Formula; Space group; Method; Remark; Heat of formation [eV atom⁻¹]
Zr6MnInBi; P-6; vdW-DF-cx; doubtful: it includes the strain energy of another functional's geometry; -0.27
tetragonal Be2N2Sr; I4/mcm, tetragonal; SG4; -; -1.03